We ran r²SCAN on BaSc2F8 (C2/m) (at 300 K) and found that its cubic forces at classical thermal displacements percent of harmonic is 17, its four phonon percent of heat carrying phonons scattering is 6 and its tunnelling percent of conductivity is 20.

When PtSe$_2$O$_5$ (C2/c) (evaluated at temperature T = 300 K) is calculated with r2SCAN+rVV10, the lattice thermal conductivity is 3.6 W/(m K), the isotopically pure lattice thermal conductivity is 3.6 W/(m K), the lattice thermal conductivity in 100 nm grains is 2.7 W/(m K), the lattice thermal diffusivity is 1.7 mm²/s, the isochoric heat capacity is 2.16 MJ/(m³ K) and the heat capacity weighted anharmonic linewidth percent of frequency is 1.7.

We ran r²SCAN on KClF6 (R-3) and found that its mean on site force constant (K) is 26 N/m, its mean on site force constant (Cl) is 580 N/m and its mean on site force constant (F) is 88 N/m.

We ran r2SCAN+rVV10 on Au$_2$SbF$_8$ (C2/m) and found that its states at Fermi level with spin-orbit coupling is 0.06 per eV per atom.

When Na$_2$MgGeO$_4$ (Pc) is calculated with r²SCAN (remark: signs depend on the cell's orientation), the Pockels coefficient (r42) is -0.26 pm/V, the Pockels coefficient (r23) is -0.26 pm/V, the Pockels coefficient (r13) is 0.21 pm/V and the Pockels coefficient (r33) is 0.11 pm/V.

We ran r2SCAN+rVV10 on BaSeS$_3$ (Pnma) and found that its highest phonon frequency is 389 cm-1, its mean phonon frequency is 174 cm-1, its Debye temperature of the mean phonon frequency is 333 K, its widest phonon gap is 80 cm-1, its zero point energy is 32.3 meV/atom and its isochoric specific heat at 298 K is 0.370 J/(g K).

When Ca$_4$Te$_2$SeS (P2/m) (evaluated at temperature T = 300 K) is calculated with r2SCAN+rVV10, the lattice thermal conductivity is 5.9 W/(m K), the isotopically pure lattice thermal conductivity is 6.1 W/(m K), the lattice thermal conductivity in 100 nm grains is 3.2 W/(m K), the lattice thermal diffusivity is 4.2 mm²/s, the isochoric heat capacity is 1.41 MJ/(m³ K) and the heat capacity weighted anharmonic linewidth percent of frequency is 1.3.

We ran r²SCAN on Zn$_2$NCl (Pna2$_1$) (remark: has imaginary modes) and found that its static dielectric constant is 18.

We ran r2SCAN + spin-orbit coupling on holes in Hf$_2$(CN$_2$)N$_2$ (P$\bar{3}$m1) and found that its highest power factor over relaxation time (300 K) is 13 ×10¹⁰ W/(m K² s), its highest power factor over relaxation time (600 K) is 32 ×10¹⁰ W/(m K² s) and its highest power factor over relaxation time (900 K) is 55 ×10¹⁰ W/(m K² s).

When PtCrSbO$_6$ (P4$_2$nm) (evaluated at temperature T = 600 K) is calculated with r2SCAN+U, the lattice thermal conductivity within one 100 nm grain (a) is 8.6 W/(m K), the lattice thermal conductivity within one 100 nm grain (b) is 8.6 W/(m K) and the lattice thermal conductivity within one 100 nm grain (c) is 10 W/(m K).

When P$_2$Se (P2$_1$/m) is calculated with r2SCAN+rVV10, the mean on site force constant (P) is 175 N/m and the mean on site force constant (Se) is 121 N/m.

We ran r2SCAN+U on Ba$_2$YFeO$_5$ (P2$_1$/c) and found that its magnetic moment is 0.0 μB/atom.

When β-Na$_2$S$_2$ is calculated with r²SCAN, the nearest neighbours (S–S) is 2.16 Å and the nearest neighbours (Na–S) is 2.79 Å.

We ran r²SCAN on Mn2Al3 (P4132) (at 600 K) and found that its median free path (heat carriers) is 11 nm, its median speed (heat carriers) is 3.4 km/s and its median lifetime (heat carriers) is 2.6 ps.

When half-Heusler ScPdSb (evaluated at temperature T = 300 K) is calculated with r²SCAN, the frequency below which heat is carried (50%) is 65 cm-1 and the frequency below which heat is carried (90%) is 117 cm-1.

When BaSbF7 (P-1) (at 300 K) is calculated with r²SCAN, the lattice thermal conductivity (a) is 0.95 W/(m K), the lattice thermal conductivity (b) is 0.58 W/(m K) and the lattice thermal conductivity (c) is 0.62 W/(m K).

When SmBi$_2$O$_4$Cl (P4/mmm) is calculated with r²SCAN, the formation energy is -2.2 eV/atom.

When Ba$_2$PbB$_6$O$_{12}$ (R$\bar{3}$c) is calculated with r²SCAN, the highest phonon frequency is 1528 cm-1, the mean phonon frequency is 559 cm-1, the Debye temperature of the mean phonon frequency is 1072 K, the widest phonon gap is 185 cm-1, the zero point energy is 103.9 meV/atom and the isochoric specific heat at 298 K is 0.432 J/(g K).

When LaVO$_3$ (Imma) is calculated with r2SCAN+U (remark: has imaginary modes; without LO-TO splitting), the highest zone-center phonon is 685 cm-1.

We ran r²SCAN on Ce$_4$N$_2$Se$_3$ (C2/c) (evaluated at temperature T = 600 K) and found that its frequency below which heat is carried in 100 nm grains (50%) is 47 cm-1 and its frequency below which heat is carried in 100 nm grains (90%) is 133 cm-1.

When Ba$_2$AlRuO$_6$ (R$\bar{3}$m) is calculated with r²SCAN, the vibrational free energy (50 K) is 62 meV/atom, the vibrational free energy (100 K) is 60 meV/atom, the vibrational free energy (200 K) is 50 meV/atom, the vibrational free energy (298 K) is 32 meV/atom, the vibrational free energy (600 K) is -59 meV/atom and the vibrational free energy (1000 K) is -236 meV/atom.

We ran r2SCAN + spin-orbit coupling on holes in KCdCl$_3$ (Pnma) and found that its Seebeck coefficient at 600 K (doping 1e+18 per cm³) is 799 μV/K, its Seebeck coefficient at 600 K (doping 1e+19 per cm³) is 601 μV/K, its Seebeck coefficient at 600 K (doping 1e+20 per cm³) is 403 μV/K and its Seebeck coefficient at 600 K (doping 1e+21 per cm³) is 207 μV/K.

When La3AlVSe7 (P63) is calculated with r2SCAN+rVV10 (remark: without LO-TO splitting), the highest zone-center phonon is 389 cm-1.

When Ag$_2$BeSnS$_4$ (I$\bar{4}$2m) is calculated with HSE06 + spin-orbit coupling, the undoped Seebeck coefficient (900 K) is -522 μV/K.